Simulation summary

PBE0 gives an Al_Ge center in GeS2 (germanium(IV) sulfide) (Ibam, no. 72) (1-in-12 doping, with -2.4% equibiaxial strain parallel to (001)) a calculated largest spacing between adjacent energy levels near the Fermi level of 2.365 eV, a net spin magnetisation per cell of 1 μB and a maximum atom-resolved spin moment of 0.148 μB. When undoped GeS2 (phase not stated) is measured, the band gap is 3.4 eV.
GGA-PBEsol gives an O_i^0 center in LiNbO3-type lithium metatantalate (periodic cell with 40 atoms) a calculated largest spacing between adjacent energy levels near the Fermi level of 3.119 eV and a calculated energy gap between occupied and unoccupied states of 3.119 eV. In experiments on undoped LiTaO3 (R3c), the band gap is 4.8 eV.
PW91 gives CsBC7 (Amm2) a calculated largest spacing between adjacent energy levels near the Fermi level of 0.427 eV and a calculated energy gap between occupied and unoccupied states of 0.427 eV.
HSE gives a neutral As vacancy in Sr2TlAsI2 (P-6m2) (under +0.75% of biaxial strain in the (0001) plane (on the ordered crystal's own axes), 24-atom cell) (remark: doubtful) a calculated largest spacing between adjacent energy levels near the Fermi level of 0.293 eV and a net spin magnetisation per cell of 1 μB.
GGA-PBEsol gives a neutral Te vacancy in a sheet of Pt2Se3Te (24-atom cell) a calculated largest spacing between adjacent energy levels near the Fermi level of 0.239 eV and a calculated energy gap between occupied and unoccupied states of 0.239 eV.
DFT-LDA gives Mg2CdZn2O5 (Cm, no. 8) a calculated largest spacing between adjacent energy levels near the Fermi level of 0.614 eV and a calculated energy gap between occupied and unoccupied states of 0.614 eV.
DFT-LDA predicts that In substituting for Zn in Cd2ZnTe3 (Cm) (1 in 5) has a calculated largest spacing between adjacent energy levels near the Fermi level of 0.484 eV and a calculated energy gap between occupied and unoccupied states of 0.000 eV.
PBE+D4 gives a Vac_Cd^0 center in zincblende cadmium(II) selenide (F-43m, no. 216) (periodic cell with 32 atoms) a calculated largest spacing between adjacent energy levels near the Fermi level of 0.693 eV and a calculated energy gap between occupied and unoccupied states of 0.000 eV. When undoped CdSe (sphalerite, F-43m) is measured, the band gap is 1.7 eV (300 K, direct).